DFT results

[optB88-vdW//rev-vdW-DF2] W(110) slab with an AlCl adsorbate layer, in-plane cell area 1.14 nm² (remark: not checked against measurements; lies above a mixture of thinner and denser layers in rev-vdW-DF2): integral adsorption energy per adsorbate at 3.5 nm⁻² (negative if bound) = -2.90 eV, integral adsorption energy per adsorbate at 5.3 nm⁻² (negative if bound) = -2.95 eV, integral adsorption energy per adsorbate at 11.4 nm⁻² (negative if bound) = -2.59 eV
[optB88-vdW//rev-vdW-DF2] CH3(ads) layer on TiSi2(131) (C54 phase, Si/Ti-term., a < b < c), in-plane cell area 1.11 nm² (remark: not checked against measurements): integral adsorption energy per adsorbate at 0.9 nm⁻² (negative if bound) = -2.30 eV, integral adsorption energy per adsorbate at 2.7 nm⁻² (negative if bound) = -2.28 eV, integral adsorption energy per adsorbate at 5.4 nm⁻² (negative if bound) = -2.25 eV, integral adsorption energy per adsorbate at 7.2 nm⁻² (negative if bound) = -2.15 eV, integral adsorption energy per adsorbate at 8.1 nm⁻² (negative if bound) = -2.08 eV, integral adsorption energy per adsorbate at 9.0 nm⁻² (negative if bound) = -1.99 eV
[r2SCAN+rVV10//rev-vdW-DF2] Ru(0001) slab with a NH3 adsorbate layer, in-plane cell area 1.02 nm²: integral adsorption energy per adsorbate at 1.0 nm⁻² (negative if bound) = -1.30 eV, integral adsorption energy per adsorbate at 2.0 nm⁻² (negative if bound) = -1.22 eV, integral adsorption energy per adsorbate at 2.9 nm⁻² (negative if bound) = -1.15 eV, integral adsorption energy per adsorbate at 3.9 nm⁻² (negative if bound) = -1.09 eV, integral adsorption energy per adsorbate at 4.9 nm⁻² (negative if bound) = -0.97 eV, integral adsorption energy per adsorbate at 5.9 nm⁻² (negative if bound) = -0.88 eV
[r2SCAN+rVV10//rev-vdW-DF2] layer of adsorbed NO on Ni/Si-terminated NiSi(010) (lattice parameters b < a < c), in-plane cell area 1.16 nm² (remark: not checked against measurements): integral adsorption energy per adsorbate at 0.9 nm⁻² (negative if bound) = -2.78 eV, integral adsorption energy per adsorbate at 3.5 nm⁻² (negative if bound) = -2.83 eV, integral adsorption energy per adsorbate at 4.3 nm⁻² (negative if bound) = -2.67 eV, integral adsorption energy per adsorbate at 5.2 nm⁻² (negative if bound) = -2.50 eV, integral adsorption energy per adsorbate at 6.9 nm⁻² (negative if bound) = -2.22 eV
[rev-vdW-DF2] Mo(321) slab with a NO adsorbate layer, in-plane cell area 1.11 nm² (remark: at best metastable in rev-vdW-DF2): integral adsorption energy per adsorbate at 0.9 nm⁻² (negative if bound) = -3.62 eV, integral adsorption energy per adsorbate at 3.6 nm⁻² (negative if bound) = -3.72 eV
[optB88-vdW//rev-vdW-DF2] Ir(111) slab with an AlCl adsorbate layer, in-plane cell area 1.03 nm² (remark: not checked against measurements; at best metastable in rev-vdW-DF2): integral adsorption energy per adsorbate at 12.6 nm⁻² (negative if bound) = -2.67 eV
[optB88-vdW//rev-vdW-DF2] Pt(111) slab with a NH3 adsorbate layer, in-plane cell area 1.29 nm² (remark: at best metastable in rev-vdW-DF2): integral adsorption energy per adsorbate at 6.2 nm⁻² (negative if bound) = -0.54 eV
[optB88-vdW//rev-vdW-DF2] an adlayer of vtms on Al-terminated θ-CuAl2(001), 1.46 nm² cell, vtms: vinyltrimethylsilane, SiC5H12 (remark: not checked against measurements; a forced packing, past saturation): integral adsorption energy per adsorbate at 4.8 nm⁻² (negative if bound) = 0.46 eV
[RPBE//rev-vdW-DF2] an adlayer of iPr-dad on Si-terminated NiSi2(111), 1.54 nm² cell, iPr-dad: 1,4-diisopropyl-1,4-diazabutadiene (remark: not checked against measurements; the surface itself rearranges; a forced packing, past saturation): integral adsorption energy per adsorbate at 2.6 nm⁻² (negative if bound) = 1.50 eV, integral adsorption energy per adsorbate at 3.3 nm⁻² (negative if bound) = 3.34 eV
[optB88-vdW//rev-vdW-DF2] adsorbed layer of NO on Si-terminated Mo5Si3(110), in-plane cell area 1.01 nm² (remark: not checked against measurements; the surface itself rearranges; at best metastable in rev-vdW-DF2): integral adsorption energy per adsorbate at 11.9 nm⁻² (negative if bound) = -1.82 eV, integral adsorption energy per adsorbate at 14.9 nm⁻² (negative if bound) = -1.52 eV
[r2SCAN+rVV10//rev-vdW-DF2] CH3 adlayer on the N-terminated ε-TaN(10-11) surface, in-plane cell area 1.12 nm² (remark: not checked against measurements; at best metastable in rev-vdW-DF2; a forced packing, past saturation): integral adsorption energy per adsorbate at 14.3 nm⁻² (negative if bound) = -0.80 eV
[r2SCAN+rVV10//rev-vdW-DF2] C6H8 (1,3-cyclohexadiene) adlayer on Rh(111), 1.01 nm² cell, chd: 1,3-cyclohexadiene (remark: not checked against measurements; a forced packing, past saturation; the slab's lower magnetic state isn't used): integral adsorption energy per adsorbate at 4.0 nm⁻² (negative if bound) = -1.36 eV